Computed values

GGA-PBEsol run on ordered Mg0.25Zn0.75Se [P-43m] finished: density = 4.776 g/cm³, mean distance to the nearest neighbour = 2.463 Å, lattice constant a = 5.713 Å, mean distance from Zn to its 4 nearest neighbours = 2.452 Å, mean distance from Mg to its 4 nearest neighbours = 2.542 Å
PET-MAD-S 1.6 (machine-learned potential) run on Zr4CN [Cmmm], (010) face, 3.8 Å thick film finished: surface energy = 2.08 J/m²
GGA-PBE run on PdIr [P4/mmm] finished: density of states within about 0.2 eV of the Fermi level = 1.293 states/eV per atom, shear modulus (Hill average) = 115.4 GPa, Young's modulus (Hill average) = 300.9 GPa, elastic constant C11 = 425.3 GPa, elastic constant C12 = 155.6 GPa, elastic constant C13 = 201.2 GPa
rSCAN run on SrCaPCl [P4/mmm], (110) surface, 9.1 Å film finished: ionization energy = 3.58 eV